| formula | space group | system | method | non-dissociative H$_{2}$ adsorption energy for structures optimised and evaluated with a machine-learning interatomic potential [eV] |
|---|---|---|---|---|
| (11$\bar{2}$0) rhombohedral Mg1 O12 W6 surface | R$\bar{3}$ | - | PET-MAD | -0.56 |
| (010) triclinic Mo4 O7 surface | P$\bar{1}$ | - | PET-MAD | -0.66 |
| (100) monoclinic Ir1 Rh2 S4 surface | C2/m | - | PET-MAD | -0.10 |
| ReB2-type RuB2 | P63/mmc | (10-10) surface | PET-MAD | -0.60 |